Calculated properties

r2SCAN meta-GGA run on NaO3F [P213] finished: computed band gap = 3.28 eV